Computed values

Sn4AlCu3Ir2Hf5 (P1, No. 1), temperature: 300 by a constant relaxation time in r2SCAN with spin-orbit coupling => S (undoped, T = 300 K) -205 μV/K